DFT results

formula, symmetry, system, functional, ionisation energy [eV]
triclinic As2S3 (arsenious sulfide), "P-1, #2", "two-dimensional crystal, 2 layers", LDA, 5.42